Computed values

rev-vdW-DF2//r2SCAN+rVV10 run on amorphous HfO2 with 6.7 OH per nm², reaction O-H* + Ru(EtCp)2 → O-Ru(EtCp)* + EtCpH (Ru(EtCp)2 = bis(ethylcyclopentadienyl)ruthenium) at a full inhibitor layer of ethanol (bound by EtOH + OH* → C2H5O* + H2O; 5.9 per nm²), less one molecule per cell,, 1.19 nm² cell (remark: not checked against measurements; one patch of a glass that a learned potential made) finished: reaction energy with the products still adsorbed, referenced to the separated reactants = 1.87 eV, reaction energy from the separated reactants to the separated products = 2.59 eV
rev-vdW-DF2 run on conversion of adsorbed RuCl4 and adsorbed AlH3 into adsorbed AlH3Cl and adsorbed RuCl3 on Al-terminated RuAl(100) (remark: this method puts whole depositions too far uphill; a bond is so stretched that an adsorbate may be little more than its pieces) finished: energy of reaction with all species adsorbed separately = -0.63 eV
r2SCAN+rVV10//rev-vdW-DF2 run on *SiN(C(CH3)(NCH3))(CH3) dissociation to *Me-amd + *Si on Cu(111), Me-amd: N,N'-dimethylacetamidinate (remark: not checked against measurements) finished: energy of reaction with all species adsorbed separately = 0.47 eV
rev-vdW-DF2 run on bond-breaking step that turns adsorbed AlHI into adsorbed AlI plus hydrogen adatom on Al/Sc-terminated Al3Sc(111) (remark: this method puts whole depositions too far uphill) finished: energy of reaction with all species adsorbed separately = -0.14 eV
optB88-vdW//rev-vdW-DF2 run on reaction SiF* + H* → HF* + Si* on Si-terminated C49-TiSi2(021) (axes a < c < b) (remark: not checked against measurements) finished: energy of reaction with all species adsorbed separately = 1.67 eV
RPBE//rev-vdW-DF2 run on splitting of surface-bound MoBr into adsorbed molybdenum and bromine atoms on Mo(321) (remark: this method puts whole depositions too far uphill) finished: energy of reaction with all species adsorbed separately = -0.06 eV
RPBE//rev-vdW-DF2 run on the reaction Mo(N(CH3)2)(NH2)* → Mo(NH2)* + N(CH3)2* on Mo/N-terminated β-Mo2N(001) (remark: this method puts whole depositions too far uphill) finished: energy of reaction with all species adsorbed separately = 1.11 eV
optB88-vdW//r2SCAN+rVV10 run on amorphous SiO2 with 4.1×10¹⁴ OH/cm², reaction OH* + phenol → OPh* + H2O, cell footprint 1.45 nm² (remark: not checked against measurements; one patch of a glass that a learned potential made; the slab has a lower form) finished: reaction energy with the products still adsorbed, referenced to the separated reactants = -0.84 eV, reaction energy from the separated reactants to the separated products = -0.26 eV, by-product desorption energy = 0.58 eV
RPBE//rev-vdW-DF2 run on RhSi(011) surface reaction SiH3OC(CH3)(CHC(CH3)(O)) → SiH2OC(CH3)(CHC(CH3)(O)) + H (all species adsorbed, Si termination, MnP prototype, axes b < a < c) (remark: not checked against measurements; a lower, chelated state may have been missed) finished: energy of reaction with all species adsorbed separately = -1.45 eV
r2SCAN+rVV10 run on amorphous Al2O3 with 7.2×10¹⁴ OH/cm², reaction PhPO3H2 → C6H6O3P* + H* (by O-H scission; PhPO3H2 = phenylphosphonic acid), cell footprint 1.11 nm² (remark: not checked against measurements; one patch of a glass that a learned potential made; other bonds change too; the slab has a lower form) finished: E(adsorbed products) − E(separated reactants), with the surface annealed = -2.47 eV
optB88-vdW//rev-vdW-DF2 run on breakdown of CCN already adsorbed on Si-terminated TaSi2(10-12) into CN* and adsorbed C (remark: not checked against measurements; the surface itself rearranges) finished: energy of reaction with all species adsorbed separately = 0.61 eV
optB88-vdW//rev-vdW-DF2 run on splitting of surface-bound SiIN(C(CH3)(NCH3))(CH3) into surface-bound SiN(C(CH3)(NCH3))(CH3) and one iodine adatom on the CoSi(100) face terminated by both cobalt and silicon (remark: not checked against measurements; an adsorbate has partly split; close to its periodic image, so may depend on the cell's size) finished: energy of reaction with all species adsorbed separately = 0.18 eV
rev-vdW-DF2//r2SCAN+rVV10 run on pristine W(110), reaction Ru(EtCp)2 → Ru(EtCp)* + EtCp* (Ru(EtCp)2 = bis(ethylcyclopentadienyl)ruthenium) at a full inhibitor layer of bis(dimethylamino)dimethylsilane (bound by SiMe2(NMe2)2 → SiC4H12N* + C2H6N*; 1.3 per nm²), cell footprint 1.48 nm² (remark: not checked against measurements; the inhibitors move aside, over an unknown barrier) finished: reaction energy with the products still adsorbed, referenced to the separated reactants = 0.63 eV
RPBE//rev-vdW-DF2 run on conversion of adsorbed AlH(CH3)2I and adsorbed TiI3 into adsorbed Al(CH3)2I and adsorbed TiHI3 on Al-terminated Al3Ti(110) (remark: this method puts whole depositions too far uphill; a bond is so stretched that an adsorbate may be little more than its pieces; an adsorbate has partly split) finished: energy of reaction with all species adsorbed separately = -0.24 eV
r2SCAN+rVV10//rev-vdW-DF2 run on reaction SiF2CH3* → CH3* + SiF2* on Ru/Si-terminated CsCl-type RuSi(110) (remark: not checked against measurements) finished: energy of reaction with all species adsorbed separately = 0.65 eV
RPBE//rev-vdW-DF2 run on elementary step H2O* + O* → 2OH* on NiAl(110) with mixed Al/Ni termination (remark: not checked against measurements) finished: energy of reaction with all species adsorbed separately = 0.04 eV
rev-vdW-DF2 run on reaction Ir(MeCp)(cod)* + H* → Ir(cod)* + MeCpH* on Ir(111), MeCpH: 1-methylcyclopentadiene, cod: 1,5-cyclooctadiene (remark: this method puts whole depositions too far uphill) finished: energy of reaction with all species adsorbed separately = -2.48 eV
rev-vdW-DF2 run on reaction Co(iPr-dad)* → Co(CH3CH(CH3)NCHCNCH(CH3)CH3)* + H* on Si-terminated CoSi2(111), iPr-dad: 1,4-diisopropyl-1,4-diazabutadiene (remark: this method puts whole depositions too far uphill) finished: energy of reaction with all species adsorbed separately = -0.28 eV
HSE06-D3(BJ)//r2SCAN+rVV10 run on Cl/NH-terminated β-Si3N4(0001) (6.0 Cl nm⁻², 6.0 NH nm⁻²), reaction Cl* + SiMe3(NMe2) → NMe2* + SiMe3Cl (SiMe3(NMe2) = (dimethylamino)trimethylsilane), cell footprint 1.50 nm² (remark: not checked against measurements) finished: reaction energy with the products still adsorbed, referenced to the separated reactants = -0.60 eV, reaction energy from the separated reactants to the separated products = -0.21 eV, by-product desorption energy = 0.39 eV
RPBE//r2SCAN+rVV10 run on Si(100)-(2×1):F with one F on each dimer atom, etch step (*Ge)2SiF2 → the surface without it + SiF2(g) (SiF2 leaving; once the site has reacted with 1 F2; Ge in place of two of the site's Si neighbours), simulation cell with a 1.18 nm² cross-section parallel to the surface (remark: not checked against measurements) finished: reaction energy with the products still adsorbed = 1.62 eV
rev-vdW-DF2 run on bond-breaking step that turns adsorbed AlHF2 into adsorbed AlHF plus fluorine adatom on Al/Ir-terminated IrAl(110) (remark: this method puts whole depositions too far uphill; a bond is so stretched that an adsorbate may be little more than its pieces) finished: energy of reaction with all species adsorbed separately = 1.02 eV
RPBE//rev-vdW-DF2 run on elementary step CH3C(O)CHCHCHC* + * → CH2C(O)CHCHCHC* + H* on Rh(211) (remark: not checked against measurements) finished: energy of reaction with all species adsorbed separately = 0.35 eV
optB88-vdW//rev-vdW-DF2 run on the reaction CHNH2* → NH2* + CH* on Ni-terminated δ-Ni2Si(100) (axes b < a < c) (remark: not checked against measurements) finished: energy of reaction with all species adsorbed separately = -0.34 eV
r2SCAN+rVV10 run on hydrogenated amorphous silicon, with 10% H (modelled as H12Si108), reaction Si-Si + HF → Si-F + H-Si of one molecule with one Si-Si bond, at one 2.43 Å bond picked for a low product, with the attacked Si bonded to 4 Si, and the leaving Si to 4 Si at angles of 62°, 91° and 119° to the bond (remark: this method missed its lab check on reaction energies; a learned potential made the glass; some cells of the glass have a lower form) finished: energy of the product minus that of the free molecule plus the empty glass = -2.29 eV
RPBE//r2SCAN+rVV10 run on clean TiN(100) surface, reaction EtOH → OEt* + H* (by O-H scission, with the H going to the surface's N; EtOH = ethanol), cell footprint 1.16 nm² (remark: not checked against measurements) finished: reaction energy with the products still adsorbed, referenced to the separated reactants = 0.14 eV
optB88-vdW//r2SCAN+rVV10 run on amorphous Ta2O5 with 4.7 OH per nm², reaction O-H* + HfCl4 → O-HfCl3* + HCl at a full inhibitor layer of acetic acid (bound by AcOH + OH* → C2H3O2* + H2O; 3.9 per nm²), less one molecule per cell,, 1.27 nm² cell (remark: not checked against measurements; one patch of a glass that a learned potential made; other bonds change too; the slab has a lower form) finished: reaction energy with the products still adsorbed, referenced to the separated reactants = -1.89 eV, reaction energy from the separated reactants to the separated products = -1.43 eV
RPBE//rev-vdW-DF2 run on H2O* dissociation to OH* + H* on O/Ru(0001) with 7.9 O atoms/nm², 1.02 nm² of surface per periodic cell (remark: not checked against measurements) finished: energy of reaction with all species adsorbed separately = 0.71 eV
rev-vdW-DF2 run on the reaction CH3CH2CH2* → CH3CHCH2* + H* on Si-terminated hexagonal MoSi2(10-11) (remark: not checked against measurements) finished: energy of reaction with all species adsorbed separately = -0.17 eV
optB88-vdW//rev-vdW-DF2 run on reaction WOCl4* + H* → WOCl3* + HCl* on Si-terminated tetragonal WSi2(112) (remark: this method puts whole depositions too far uphill; the surface itself rearranges) finished: energy of reaction with all species adsorbed separately = 0.78 eV
r2SCAN+rVV10 run on a-La2Si2O7, reaction La-O + HF → La-F + H-O of one molecule with one La-O bond, one typical reaction site, bond length 2.51 Å, first shell of the attacked La: 7 O, of the leaving O: 1 Si and 2 La at 97° and 136° to the bond (remark: this method missed its lab check on reaction energies; a learned potential made the glass; other bonds change too; the search is unsure in glasses with a metal; the molecule falls apart with no barrier) finished: energy of the product minus that of the free molecule plus the empty glass = -0.87 eV
rev-vdW-DF2//r2SCAN+rVV10 run on w-CoO(0001) with a bridging OH density of 5.7 × 10¹⁴ cm⁻² (Co native oxide model), reaction Ru(tmm)(CO)3 → C7H5O3Ru* + H* (by C-H scission, and then H2O leaves to the gas; Ru(tmm)(CO)3 = tricarbonyl(trimethylenemethane)ruthenium) at a full inhibitor layer of acetic acid (bound by AcOH + OH* → C2H3O2* + H2O; 5.7 per nm²), less one molecule per cell,, cell footprint 1.40 nm² (remark: not checked against measurements; this method nearly closes the oxide's gap) finished: reaction energy with the products still adsorbed, referenced to the separated reactants = 0.45 eV, reaction energy from the separated reactants to the separated products = 1.17 eV
rev-vdW-DF2 run on *HCHO → *HCO + *H on NbSi2(10-12) (Si-terminated) (remark: not checked against measurements; the surface itself rearranges) finished: energy of reaction with all species adsorbed separately = 0.24 eV